Calculated properties

## vanadium tetraphosphide [#15]
HSE results
density of states within about 0.4 eV of the Fermi energy: 0.323 states/eV per atom

## Hg4S2SeTe [I-42m]
GGA-PBEsol results
calculated HOMO-LUMO energy gap ΔEHL: 0.000 eV

## AuAgIn4 [#123], Pt_Ag, 1 out of 4
r²SCAN results
cell length a: 4.638 Å
c-axis lattice parameter: 6.564 Å
mean dopant–neighbour distance over the 8 closest atoms: 2.781 Å
lattice volume change on a per-atom basis: -1.375 %

## GeO [Pca21], sheet, 2 layers
TM results
ionization potential (IP): 5.4 eV

## NbMoS2Se2 [#2], neutral Mo_Se (next to 2 Mo and 1 Nb), supercell size: 24 atoms
r2SCAN+rVV10 results
density of states within about 0.4 eV of the Fermi energy: 0.380 states/eV per atom

## K2SBr5Cl [#107]
WC results
E_form: -1.0 eV atom⁻¹

## copper(I) tetracyanoborate [#215]
DD-RSH-CAM results
calculated maximum bandgap in the neighbourhood of the Fermi energy: 7.496 eV
calculated HOMO-LUMO energy gap ΔEHL: 7.496 eV

## CoPd3Ni4 [#139], (100) surface plane, d_slab = 9.2 Å
r²SCAN results
surface energy per unit area: 2.0 J/m^2

## MgPt3Ga3 [#148], (0001) surface plane, d_slab = 11.5 Å
PET-OMAD-S (machine-learned potential) results
surface energy per unit area: 1.1 J/m^2

## MnNiSe2S2 [#8]
vdW-DF-cx results
total magnetic moment per atom: 0.4 μB/atom

## KVCl6 [#216], neutral v_Cl, 32-atom cell, chemical potentials of the pure elements
r2SCAN+rVV10 results
E_f: 0.5 eV

## Ba2MnB2O6 [#12]
GGA-PBEsol results
remark: not the ground state; without LO-TO splitting
highest optical phonon frequency at Γ: 1201 cm-1

## MoSiC2 [R3m], neutral Mo vacancy (site 1 of 2), 32-atom cell, from the pure elements
r²SCAN results
E_f: 2.9 eV

## CdZnSe2 [Pmn21]
WC results
harmonic mean of the directional hole effective masses: 0.177 mₑ

## BaY2NiO5 [#71], (100) surface plane, d_slab = 5.6 Å
GGA-PBEsol results
remark: not the ground state; doubtful: two programs disagree under PBEsol
total magnetic moment per atom: 0.2 μB/atom

## Ru2RhCo3Al6 [#1], Ga_Co (site 1 of 3), 1 out of 9
SevenNet-0 (machine-learned potential) results
substitution energy E_sub: 0.5 eV